Relaxed structures from a DFT study of the reaction SiH3Cl* → SiH2Cl* + H* on Ni/Si-terminated NiSi(111) precovered with 6.9 Cl per nm²

They can include metastable forms and reference structures, such as a clean host or a free molecule. Learned potentials proposed many of the starting structures, and made any amorphous part.

A slab (Cl8Ni42Si48), relaxed in rev-vdW-DF2 with the first 51 atoms held:
98
Lattice="12.2077 0 0 -3.6401 9.4845 0 0 0 25" pbc="T T F"
Si 10.925 0.632 6
Si 5.643 3.794 6
Si 0.36 6.955 6
Ni 10.224 2.833 6.214
Ni 4.942 5.995 6.214
Ni -0.341 9.156 6.214
Si 5.426 0.475 6.349
Si 0.144 3.637 6.349
Si 7.069 6.798 6.349
Si 1.746 1.488 6.425
Si 8.671 4.65 6.425
Si 3.389 7.811 6.425
Ni 3.874 2.291 6.56
Ni -1.409 5.453 6.56
Ni 5.516 8.614 6.56
Si 8.455 1.331 6.774
Si 3.172 4.492 6.774
Si -2.11 7.654 6.774
Ni 6.365 2.25 7.511
Ni 1.083 5.412 7.511
Ni 8.008 8.573 7.511
Ni -0.119 1.743 7.78
Ni 6.806 4.905 7.78
Ni 1.523 8.066 7.78
Si 9.998 2.662 8.517
Si 4.716 5.824 8.517
Si -0.567 8.985 8.517
Ni 2.372 1.702 8.731
Ni 9.297 4.863 8.731
Ni 4.015 8.025 8.731
Si 6.102 0.357 8.942
Si 4.499 2.505 8.866
Si 0.82 3.518 8.942
Si -0.783 5.667 8.866
Si 7.745 6.68 8.942
Si 6.142 8.828 8.866
Ni 8.229 1.16 9.077
Ni 2.947 4.321 9.077
Ni -2.336 7.483 9.077
Si 0.603 0.2 9.291
Si 7.528 3.361 9.291
Si 2.246 6.522 9.291
Ni 10.721 1.119 10.028
Ni 5.438 4.28 10.028
Ni 0.156 7.441 10.028
Ni 4.236 0.612 10.296
Ni -1.046 3.773 10.296
Ni 5.879 6.934 10.296
Si 2.147 1.531 11.033
Si 9.072 4.692 11.033
Si 3.789 7.854 11.033
Ni 6.723 0.584 11.187
Ni 1.441 3.768 11.227
Ni 8.346 6.912 11.271
Si 8.857 1.367 11.418
Si 3.577 4.541 11.418
Si -0.13 5.568 11.401
Si -1.717 7.716 11.416
Si 6.8 8.721 11.398
Si 5.16 2.394 11.456
Ni 7.32 3.161 11.537
Ni 0.393 0.049 11.572
Ni 2.031 6.374 11.584
Si -0.303 2.247 11.764
Si 6.594 5.373 11.777
Si 1.326 8.572 11.764
Ni 9.723 3.094 12.725
Ni -1.985 5.793 12.83
Ni 4.409 6.273 12.753
Ni 4.928 8.951 12.833
Ni -0.868 9.433 12.781
Ni 3.292 2.627 12.863
Si 6.569 0.371 13.533
Ni 5.78 2.561 13.639
Si 1.289 3.506 13.57
Ni 0.446 5.658 13.582
Si 8.196 6.572 13.635
Ni 7.411 8.791 13.559
Ni -0.483 1.896 13.921
Si 7.829 3.452 13.871
Ni 1.16 8.211 13.907
Si 0.887 0.02 14.012
Ni 6.364 5.1 13.95
Si 2.517 6.302 13.998
Si 9.569 1.092 14.096
Si 4.223 4.259 14.199
Si -1.019 7.424 14.153
Si 4.22 0.995 14.28
Si -1.119 4.147 14.273
Si 5.826 7.34 14.266
Cl 0.614 1.116 15.909
Cl 2.306 7.449 15.861
Cl 8.956 1.218 16.105
Cl -1.47 7.497 16.211
Cl 4.054 0.996 16.346
Cl -1.472 4.174 16.313
Cl 3.765 4.332 16.258
Cl 5.704 7.293 16.338
